Calculated properties

a shorted capacitor of polar (Pca21) ZrO2 (001) between W(110) electrodes (8 cation planes thick, bcc W strained to fit the film, abrupt single-domain model, polarization counted from cubic fluorite, with 1 O removed for each outermost cation at its top interface, polarized toward the top interface) was studied in LDA on r²SCAN+rVV10 geometries (remark: not checked against measurements), where its out-of-plane electric field in the film (negative if it opposes the polarization) equals -4.3 MV/cm. a shorted metal/ferroelectric/metal capacitor with a tetragonal PbTiO3 (001) film (space group P4mm) between a SrO-ended SrRuO3(001) bottom contact and a Pd(001) top contact (17 cation planes terminated by TiO2, cubic perovskite SrRuO3 and fcc Pd electrodes strained to the film, abrupt, single domain, P pointing away from the top electrode) was studied in r²SCAN+rVV10 (remark: not checked against measurements; carriers spilled into the film in r2SCAN+rVV10, so barriers and fields reflect a pinned band edge, not the interface), where its out-of-plane electric field in the film (negative if it opposes the polarization) equals -4.1 MV/cm.